First-principles data

r²SCAN run on InZn2Mg3 [No. 123] finished: enthalpy of formation = -0.08 eV atom⁻¹
MS2 run on CaKBr3 [No. 148] (remark: doubtful: it includes the strain energy of another functional's geometry) finished: enthalpy of formation = -2.11 eV atom⁻¹
GAM run on ZnIrLa [No. 187] (remark: doubtful: it relaxed to a cell whose proportions differ from the given one's by over 8%) finished: enthalpy of formation = -0.22 eV atom⁻¹
HSE run on ordered Al0.25Ga0.75Sb0.5As0.5 [No. 38] finished: enthalpy of formation = -0.29 eV atom⁻¹
OFR2 run on In8Cd [No. 139] finished: enthalpy of formation = 0.01 eV atom⁻¹
MACE-MPA-0 (machine-learned potential) run on NiLaSb [No. 194] finished: enthalpy of formation = -0.89 eV atom⁻¹
MACE-MPA-0 (machine-learned potential) run on Ni2Pd2Pt6CoMn [No. 6] finished: enthalpy of formation = -0.13 eV atom⁻¹
GGA-PBEsol run on AlB2N2P [No. 119] finished: enthalpy of formation = -0.66 eV atom⁻¹
PET-OMat-S (machine-learned potential) run on Ca6Sb5P [No. 157] finished: enthalpy of formation = -0.89 eV atom⁻¹
MS0 run on AgPd5Sc4 [No. 123] (remark: doubtful: it includes the strain energy of another functional's geometry) finished: enthalpy of formation = -0.85 eV atom⁻¹
SevenNet-0+D3(BJ) (machine-learned potential) run on Mg2GeO4 [No. 164] finished: enthalpy of formation = -2.39 eV atom⁻¹
r²SCAN run on FeCoSi [P-62m] finished: enthalpy of formation = -0.29 eV atom⁻¹
MACE-MPA-0 (machine-learned potential) run on ordered Ta1.5Nb0.5MnIn [No. 139] finished: enthalpy of formation = 0.03 eV atom⁻¹
GGA-PBEsol run on InCo4O8 [No. 216] finished: enthalpy of formation = -1.15 eV atom⁻¹
rev-vdW-DF2 run on ordered ZrNBr0.25Cl0.25I0.5 [No. 42] finished: enthalpy of formation = -1.79 eV atom⁻¹
SevenNet-l3i5 (machine-learned potential) run on GaAl2Mn6B6 [No. 12] finished: enthalpy of formation = -0.47 eV atom⁻¹
SevenNet-l3i5+D3(BJ) (machine-learned potential) run on GaInS3 [No. 36] finished: enthalpy of formation = -0.73 eV atom⁻¹
r²SCAN+rVV10 run on ScK3H2F4 [No. 12] finished: enthalpy of formation = -2.53 eV atom⁻¹
MACE-MPA-0 (machine-learned potential) run on Co2Pt2Cu5 [Imm2] finished: enthalpy of formation = 0.00 eV atom⁻¹
GGA-PBEsol run on Zn5Sc6Si [No. 65] finished: enthalpy of formation = -0.46 eV atom⁻¹
SCAN+rVV10 run on Sb3As5Te6 [No. 6] (remark: doubtful: it relaxed to a cell whose proportions differ from the given one's by over 8%) finished: enthalpy of formation = 0.00 eV atom⁻¹
LDA run on Cu4PbCa3As4F4 [No. 107] (remark: doubtful: it includes the strain energy of another functional's geometry) finished: enthalpy of formation = -1.64 eV atom⁻¹
HSE run on V7W6 [R-3m] (remark: doubtful: it includes the strain energy of another functional's geometry) finished: enthalpy of formation = 0.00 eV atom⁻¹
r²SCAN run on NiPdCo4 [No. 187] finished: enthalpy of formation = 0.03 eV atom⁻¹